Computed values

HSE06 on r²SCAN geometries gives a primary Al recoil in Al1 Sb1 [#216] (primary knock-on atom with 4 bonds to Sb, given 20.6 eV of kinetic energy along [-1 0.15 0.55], 46° from head-on with a bonded neighbor, aimed 1.2 Å wide of the Sb atom 5.0 Å ahead, one 144-atom simulation at 0 K) (remark: not checked against measurements) a potential energy over the perfect crystal's (at the trajectory's highest frame) of 17.89 eV.